Simulation summary

crystal; space group; functional; remark; computed Eg^dir [eV]; observed
Sc2Se3 (scandium(III) selenide); R-3m, #166; rVV10; -; 1.730; Sc2Se3 (Fddd): band gap 2.13 eV
In2BiSb3Te9; Cm, #8; BEEF-vdW; doubtful: the gap is so narrow that the bands may be crossed or inverted; 0.166; -